First-principles data

Mo (Im3̄m), Cl_Mo + O_i defect complex, cell with 108 lattice sites, defect–defect distance 4.08 Å, 1 bridging host atom, O 5-fold coordinated to Mo by DFT-r2SCAN → shortest O-Mo distance 1.95 Å